Computed values

formula & space group & case & theory & remark & result & measured \\
\hline
WRh$_{2}$ & Pnma & - & PET-OMAD-S (machine-learned potential) & - & incompressibility 292 GPa & - \\
ZrTiS$_{2}$Se$_{2}$ & P2/m & ultrathin sheet, number of layers: 1 & r2SCAN+rVV10 & doubtful: it includes the strain energy of another functional's geometry & formation energy from the elements -1.47 eV atom⁻¹ & - \\
ZrNiSi & Imm2 & Hf substituting for Zr (site 1 of 2), 1 in 8 & DFT-r2SCAN & - & substitution energy 0.15 eV & - \\
La2Ni4P3 & I-4m2 & - & r2SCAN+rVV10 & - & mean atomic volume 16.2 A^3/atom & - \\
(11$\bar{2}$0)-oriented CoPd$_{2}$Ni surface & R3m & 4.0-Å-thick slab & DFT-PBEsol & - & work function 4.75 eV & - \\
CsRbLa2O4 & P-6m2 & (11-20) surface, 9.3 Å film & DFT-PBEsol & - & ionization potential (IP) 2.59 eV & - \\
B4P3As & P3m1 & (11-20) surface, 8.1 Å film & DFT-HSE06 & - & specific surface energy 1.64 J/m² & - \\
Fe$_{6}$PtPdNi$_{4}$ & P4mm & copper at the nickel position (Cu$_{Ni}$) (site 3 of 4), with 12.5% copper & DFT-r2SCAN & - & electronic DOS in a window of about ±0.4 eV centered on the Fermi energy 0.644 states/eV per atom; spin polarization around the Fermi energy -55.61 %; net magnetic moment of the simulation cell (spin only) 41.21 μ_B; highest spin moment of any atom 3.010 μ_B & - \\
NbRhPtPd & I-4m2 & neutral Rh-on-Nb antisite, 32-atom cell & DFT-HSE06 & - & electronic DOS in a window of about ±0.4 eV centered on the Fermi energy 0.502 states/eV per atom & - \\
stannite Cu$_{2}$HgSnSe$_{4}$ & I$\bar{4}$2m & lead at the tin position (Pb$_{Sn}$), substitution level 1/5 & HISS & - & calculated widest band gap in the vicinity of the Fermi level 0.449 eV; calculated E$_{gap}$ (HOMO-LUMO) 0.449 eV & undoped Cu2HgSnSe4 (tetragonal, I-42m): band gap = 0.17 eV \\
Hf2Ru6B & Fm-3m & Cl substituting for B, 1 in 4 & DFT-HSE06 & doubtful & substitution energy 1.93 eV & - \\
PbCd3Se2Te2 & Cm & Bi substituting for Te (next to 4 Cd), 1 in 8 & r2SCAN+rVV10 & - & calculated widest band gap in the vicinity of the Fermi level 0.934 eV; calculated E$_{gap}$ (HOMO-LUMO) 0.000 eV & - \\
Y$_{3}$GeTe$_{2}$ & C2/m & scandium at the yttrium position (Sc$_{Y}$) (site 2 of 2), substitution level 1/18 & DFT-PBEsol & - & substitution energy 0.53 eV & - \\
Pd$_{5}$AgP & P4/mmm & platinum at the silver position (Pt$_{Ag}$), substitution level 1/4 & PET-MAD-S 1.6 (machine-learned potential) & - & substitution energy 0.11 eV & - \\
YCuBi2 & P4/nmm & (100) surface, 4.5 Å film & r2SCAN+D3(BJ) & - & EA 3.98 eV & - \\
Ru$_{6}$CoAg & P4/mmm & nickel at the cobalt position (Ni$_{Co}$), substitution level 1/4 & DFT-PBEsol & - & substitution energy 0.29 eV & - \\
Ta$_{2}$NbVN$_{4}$ & Pmm2 & carbon at the nitrogen position (C$_{N}$) (next to 1 Nb, 3 Ta and 2 V), substitution level 1/16 & DFT-r2SCAN & - & electronic DOS in a window of about ±0.4 eV centered on the Fermi energy 0.253 states/eV per atom & - \\
NiPd$_{3}$Cu$_{2}$Sn$_{2}$ & Pmmm & - & DFT (LDA) & - & electronic DOS in a window of about ±0.4 eV centered on the Fermi energy 0.499 states/eV per atom & - \\
ZrTaCo$_{4}$ & F$\bar{4}$3m & - & BEEF-vdW & - & mean atomic volume 13.3 A^3/atom & - \\
Hf$_{2}$ZrNi$_{2}$Si$_{3}$ & C2/m & silver at the nickel position (Ag$_{Ni}$) (site 1 of 2), substitution level 1/12 & DFT-PBEsol & - & electronic DOS in a window of about ±0.4 eV centered on the Fermi energy 0.515 states/eV per atom & - \\
Sc$_{2}$ZrAl$_{5}$ & I4/mmm & neutral zirconium interstitial (Zr$_{i}$), 32-atom simulation cell & DFT-PBEsol & doubtful: it relaxed to a cell whose proportions differ from the given one's by over 8% & electronic DOS in a window of about ±0.4 eV centered on the Fermi energy 0.566 states/eV per atom & - \\
(010)-oriented NbRu$_{4}$CuAl$_{4}$ surface & Amm2 & 4.2-Å-thick slab & BEEF-vdW & doubtful: it includes the strain energy of another functional's geometry & specific surface energy 2.16 J/m² & - \\
monoclinic Cu2 Ge1 S2 Te2 Zn1 & C2, No. 5 & - & HISS & - & calculated widest band gap in the vicinity of the Fermi level 1.404 eV; calculated E$_{gap}$ (HOMO-LUMO) 1.404 eV & - \\
Ga5Ge & Cmmm & (010) surface, 6.0 Å film & DFT-r2SCAN & - & specific surface energy 0.59 J/m² & - \\